orthorhombic Ca3Mn2O7 [Cmc21], aluminum replacing manganese (Al_Mn), 25% Al by r²SCAN (remark: not the ground state) → net spin magnetic moment per cell 8 Bohr magnetons, largest on-site spin moment 2.564 Bohr magnetons
Ge2 O8 Si1 Sn1 [P2/m], neutral silicon vacancy (V_Si), 48-atom cell by r²SCAN → net spin magnetic moment per cell 4 Bohr magnetons, largest on-site spin moment 0.650 Bohr magnetons
O1 S1 U1 [P4/nmm], bromine replacing sulfur (Br_S), 1 in 8 by PBEsol+SOC → net spin magnetic moment per cell 13.12 Bohr magnetons, largest on-site spin moment 1.628 Bohr magnetons, maximum magnitude of the site-projected orbital moment 2.126 Bohr magnetons
alpha-V2O5, rhenium replacing vanadium (Re_V), 1 in 8 by r2SCAN+D3(BJ) → net spin magnetic moment per cell 2 Bohr magnetons, largest on-site spin moment 0.587 Bohr magnetons
Al1 Fe2 Ga1 Rh2 Ti2 [P-4m2], neutral titanium vacancy (V_Ti) (site 2 of 2), 32-atom cell by GGA-PBEsol (remark: doubtful: the moment doesn't fit the electron count, so bands are partly filled on this k-mesh) → net spin magnetic moment per cell 2.889 Bohr magnetons, largest on-site spin moment 1.000 Bohr magnetons
Cd1 Cu2 Se2 Si1 Te2 [C2], bismuth replacing silicon (Bi_Si), 1 in 5 by DSH (remark: doubtful) → net spin magnetic moment per cell 1 Bohr magnetons
Ge1 Mg1 Sr1 [Pnma], phosphorus replacing germanium (P_Ge), 1 in 8 by LAK → net spin magnetic moment per cell 0.921 Bohr magnetons, largest on-site spin moment 0.029 Bohr magnetons
akimotoite (MgSiO3), iron replacing silicon (Fe_Si), 7.14% Fe by HSE → net spin magnetic moment per cell 2 Bohr magnetons, largest on-site spin moment 2.057 Bohr magnetons
sodalite-type Ca4Al6O13, mercury replacing aluminum (Hg_Al), 1 in 12 by GGA-PBEsol → net spin magnetic moment per cell 0.999 Bohr magnetons, largest on-site spin moment 0.131 Bohr magnetons
IrN2 [P21/c], Er substituting for Ir, 1 in 12 by OFR2 → net spin magnetic moment per cell 3 Bohr magnetons, largest on-site spin moment 2.733 Bohr magnetons
CuBiMo2O8 [P1], neutral Bi-on-Mo antisite (5-fold site), 36-atom cell by GGA-PBEsol → net spin magnetic moment per cell 1 Bohr magnetons, largest on-site spin moment 0.435 Bohr magnetons
Pt3 S5 Se1, antimony replacing platinum (Sb_Pt) (next to 6 S) in a sheet, 1 in 9 by r²SCAN → net spin magnetic moment per cell 1 Bohr magnetons, largest on-site spin moment 0.102 Bohr magnetons
Cd4 Se2 Te3 Zn1 [Imm2], neutral cadmium vacancy (V_Cd) (site 4 of 4), 30-atom cell by GGA-PBEsol (remark: doubtful: the moment doesn't fit the electron count, so bands are partly filled on this k-mesh) → net spin magnetic moment per cell 0.736 Bohr magnetons, largest on-site spin moment 0.128 Bohr magnetons
X1-Lu2SiO5, cobalt replacing silicon (Co_Si), 1 in 4 by r2SCAN+rVV10 → net spin magnetic moment per cell 5 Bohr magnetons, largest on-site spin moment 3.055 Bohr magnetons
Cd1 Mg1 S2 [P-4m2], copper replacing magnesium (Cu_Mg), 1 in 8 by r²SCAN → net spin magnetic moment per cell 1 Bohr magnetons, largest on-site spin moment 0.455 Bohr magnetons
B2 Ni1 O6 Si1 [R-3], bismuth replacing nickel (Bi_Ni), 1 in 7 by vdW-DF-C09 → net spin magnetic moment per cell 11 Bohr magnetons, largest on-site spin moment 1.520 Bohr magnetons